Within DFT (r2SCAN), RhIrO4 [Cmmm] is found to have a density of 9.46 g/cm³, an energy above competing phases of -9 meV/atom, a cohesive energy of 4.97 eV/atom and a states at Fermi level of 0.40 per eV per atom.
TlBi2 [P6/mmm] was studied in r²SCAN+rVV10, where its volume equals 31.3 Å³ per atom.